Simulation summary

[r2SCAN+rVV10] wurtzite Al0.75Sc0.25N with 12.5% Lu on the cation sublattice, fully relaxed Al30Sc12Lu6N48 supercell, one special quasi-random structure (remark: this method missed its lab check): kt^2 = 22.3 %
[r2SCAN] wurtzite AlN co-doped with Ca (25% of cation sites) and Ge (25% of cation sites), fully relaxed Al24Ca12Ge12N48 supercell, one special quasi-random structure (remark: the same calculation in r2SCAN+rVV10 missed its lab check): kt^2 = 6.2 %